Computed values

compound & symmetry & system & theory & remark & result \\
\hline
AlIn$_2$P$_3$ & #119 & bands: hse06, direction: fastest, kelvin: 600, field: 100, length: 50, height: 0.02 & ensemble Monte Carlo (on r²SCAN's valleys corrected by HSE06, with an input set by hand) & with an input chosen by hand & longitudinal electron mobility (∥ E, Monte Carlo, 600 K) 160 cm² V⁻¹ s⁻¹ \\
Ba4SrO5 & I4/m & - & ensemble Monte Carlo (on r²SCAN's valleys corrected by HSE06) & - & longitudinal electron mobility (∥ E, Monte Carlo, 600 K) 13 cm² V⁻¹ s⁻¹; average electron energy at 100 kV/cm and 600 K 0.081 eV; transient electron drift velocity averaged over the initial 50 nm at 100 kV/cm and 600 K 0.12 10⁷ cm/s; electron drift velocity at 100 kV/cm and 600 K 0.13 10⁷ cm/s \\